{"formula": "SiH3Cl adsorbed on the clean NiAl(110) surface", "case": "not dissociated, surface concentration 1.08E14 cm-2", "xc": "r²SCAN+rVV10", "remark": "this method missed its lab check; partly dissociated, with a bond stretched by over 18%; at best metastable, as a reacted form is lower in r2SCAN+rVV10", "adsorption energy (negative if bound) [eV]": -1.31}
{"formula": "gas-phase reaction AlMeCl2 + HF → AlMeFCl + HCl", "xc": "transition-state theory on ωB97M(2)//PBE0-D3(BJ)", "remark": "not checked against measurements; the saddle lies below the separated products; the reactants first form a complex; the barrier from the reactants' complex may be much higher", "log10 of the rate per molecule in s⁻¹ under 100 Pa of the co-reactant (200 °C)": 6.5, "log10 of the rate per molecule in s⁻¹ under 100 Pa of the co-reactant (300 °C)": 5.9, "log10 of the rate per molecule in s⁻¹ under 100 Pa of the co-reactant (400 °C)": 5.5}
{"formula": "bare copper(111)", "case": "reaction Ru(tmm)(CO)3 → Ru(tmm)(CO)2* + CO* (Ru(tmm)(CO)3 = tricarbonyl(trimethylenemethane)ruthenium) at a full inhibitor layer of pyridine (bound by pyridine → C5H4N* + ½ H2; 4.7 per nm²), cell footprint 1.48 nm²", "xc": "rev-vdW-DF2//r²SCAN+rVV10", "remark": "not checked against measurements; a surface atom is drawn up, over an unknown barrier", "reaction energy (from the separated reactants to the adsorbed products) [eV]": 1.74}
{"formula": "Ce-doped 180° (100) domain wall (Ce on the Hf site) in the polar orthorhombic Pca2_1 phase of Hf0.5Zr0.5O2", "case": "with the tetragonal pattern reversed and the polar layers in register, cations ordered in planes that alternate along c, charge 0, defect at (0, 0, 0) of the non-polar parent's cell, one defect per 51 Å² of wall", "xc": "HSE06 on r²SCAN+rVV10 geometries", "remark": "not checked against measurements; the wall slides freely from some places", "binding energy to the wall (positive if they attract) [eV]": 0.245}
{"formula": "product complex of the gas-phase ligand exchange Al(CH3CH(CH3)O)(CH3)2 + AlCl3 → Al(CH3CH(CH3)O)(CH3)Cl + Al(CH3)Cl2", "case": "S = 0", "xc": "ωB97X-D3(BJ)", "entropy at 298 K and 1 bar relative to the separated reactants [J/(mol K)]": -201.3, "Al-Cl distance (additional bond between the two reactants) [Å]": 2.30, "Al-Cl Mayer bond order (additional bond between the two reactants)": 0.64, "O-Al distance (additional bond between the two reactants) [Å]": 1.82, "O-Al Mayer bond order (additional bond between the two reactants)": 0.69, "total Hirshfeld charge on the first reactant's atoms [e]": 0.11}
{"formula": "electron-impact dissociative attachment of RuHF gas forming RuF and H⁻", "xc": "CCSD(T)//ωB97X-D3(BJ)", "remark": "not checked against measurements; a ground state's spin is unsure", "thermochemical threshold energy at 0 K [eV]": 2.14}
{"formula": "metathesis reaction WCl6 + SiH2I2 → WCl5I + SiH2ClI in the gas phase", "xc": "PBE0-D3(BJ)//ωB97X-D3(BJ)", "remark": "not checked against measurements", "activation enthalpy at 298 K (from separated reactants, singlet path) [kJ/mol]": 132.0}
{"formula": "rearranged form of bare β-Ga2O3(010), after replacing 2.9 O per nm² by 2 F each", "case": "reaction O(surface) + F2(g) → 2 F(surface) + 1/2 O2(g), 1.37 nm² cell", "xc": "r²SCAN+rVV10", "remark": "not checked against measurements; a rebuilt layer, which a real surface needn't reach", "mean reaction energy (from zero up to this coverage) [eV]": -5.65}
{"formula": "gas-phase dissociative ionization e⁻ + Si(nPr)(OMe)3 → Si(OMe)3 + nPr⁺ (rearranged) + 2 e⁻", "xc": "PBE0-D3(BJ)//ωB97X-D3(BJ)", "remark": "not checked against measurements", "thermochemical threshold energy at 0 K [eV]": 11.02}
{"formula": "amorphous GaZnO_x (Ga/Zn = 1/1)", "case": "Zn atom (bonded to 4 O; 2.62 Å from the defect) at an O vacancy (charge +2; the missing O was bonded to 1 Ga and 3 Zn; nearest metals Ga at 2.5 Å, Zn at 2.6 Å, Zn at 2.7 Å, Zn at 2.8 Å and Ga at 3.6 Å)", "xc": "LAK on r²SCAN geometries", "remark": "such values missed their lab check; a learned potential made the glass; includes a lasting rearrangement of the glass", "quadrupole coupling C_Q of ⁶⁷Zn [MHz]": -20.0}
{"formula": "bare W(110)", "case": "MoO2Cl2 adsorbed on a full inhibitor layer of butanethiol (bound by BuSH → C4H9* + S* + ½ H2; 2.7 per nm²), less one molecule per cell,, 1.48 nm² cell", "xc": "r²SCAN+rVV10", "remark": "not checked against measurements", "molecular adsorption energy (negative if bound) [eV]": -4.03}
{"formula": "hydrogen atom transfer from adsorbed SiHN(C(CH3)(NCH(CH3)2))(CH(CH3)2) to the Co(0001) surface leaving adsorbed SiN(C(CH3)(NCH(CH3)2))(CH(CH3)2)", "xc": "optB88-vdW//rev-vdW-DF2", "remark": "the same calculation in rev-vdW-DF2 missed its lab check", "activation barrier from the adsorbed reactant [eV]": 0.62}
{"formula": "gaseous Hf(MeCp)(NMe2)", "case": "name: (dimethylamido)(methylcyclopentadienyl)hafnium", "xc": "binary-encounter-Bethe (BEB) theory on Hartree-Fock orbitals with an ωB97M-V threshold", "remark": "not checked against measurements; Hartree-Fock's electronic state may differ from DFT's; a ground state's spin is unsure; spin-contaminated", "total electron-impact ionization cross section at 50 eV [Å²]": 26.1, "total electron-impact ionization cross section at 70 eV [Å²]": 27.1, "total electron-impact ionization cross section at 100 eV [Å²]": 26.1, "total electron-impact ionization cross section at 200 eV [Å²]": 20.4, "total electron-impact ionization cross section at 500 eV [Å²]": 11.8, "total electron-impact ionization cross section at 1000 eV [Å²]": 7.14}
{"formula": "lanthanum-doped wurtzite AlN (8.33% of cation sites)", "case": "(0001) layer biaxially strained by -2%, one quasi-random Al44La4N48 structure, one polar domain", "xc": "r²SCAN+rVV10", "clamped-ion piezoelectric constant e33 [C/m²]": -0.64, "internal-strain part of the piezoelectric constant e33 [C/m²]": 1.80, "clamped-ion elastic constant C33 [GPa]": 463}
{"formula": "SiC", "sg": "P6_3mc, no. 186", "case": "4H, (11-22)[11-2-3] shear, all other stress components relaxed", "xc": "RPBE", "remark": "the same calculation in r2SCAN missed its lab check", "ideal shear strength (first peak of the true stress) [GPa]": 51.2}
{"formula": "atomic oxygen adsorbed on the clean (111) facet of Pd", "case": "surface coverage 0.95 /nm²", "xc": "r²SCAN+rVV10", "deformation energy of the surface [eV]": 0.11, "interaction energy of the deformed adsorbate and surface [eV]": -4.49, "nonlocal dispersion term of the adsorption energy [eV]": -0.12, "zero-point energy change on adsorption [eV]": 0.08, "highest harmonic wavenumber of the adsorbate [cm-1]": 436}